Simulation summary

Calculations on LiNbRhIn [F-43m] with mBJ yield a hole mass (harmonic mean over directions) of 0.284 m_e.
Calculations on ordered In0.5Al0.5P [P3m1] with PBEsol on HSE06 bands with spin–orbit coupling yield a hole mobility at 300 K (in the basal plane) of 183.5 cm²/(V s), a hole mobility at 300 K (along c) of 77.86 cm²/(V s), a hole mobility at 300 K (along the stress) of 77.86 cm²/(V s) and a hole mobility at 300 K (across the stress, on average) of 183.5 cm²/(V s).